{"compound": "BH2OC(CF3)(CHC(CF3)(O)) on Rh(111)", "method": "detailed balance with unit sticking on optB88-vdW//rev-vdW-DF2", "remark": "the same calculation in rev-vdW-DF2 missed its lab check on binding energies; a bond is so stretched that an adsorbate may be little more than its pieces; some starts fell apart, so it may be short-lived", "log10 of the desorption rate constant in s⁻¹ (200 °C)": -6.7, "log10 of the desorption rate constant in s⁻¹ (300 °C)": -2.3, "log10 of the desorption rate constant in s⁻¹ (400 °C)": 0.8}
{"compound": "SiBrCl3* on Si-terminated Mo3Si(110)", "method": "detailed balance with unit sticking on r2SCAN+rVV10//rev-vdW-DF2", "remark": "the same calculation in rev-vdW-DF2 missed its lab check on binding energies; an adsorbed state has a lower form, perhaps behind a barrier", "log10 of the desorption rate constant in s⁻¹ (200 °C)": 11.3, "log10 of the desorption rate constant in s⁻¹ (300 °C)": 12.1, "log10 of the desorption rate constant in s⁻¹ (400 °C)": 12.7}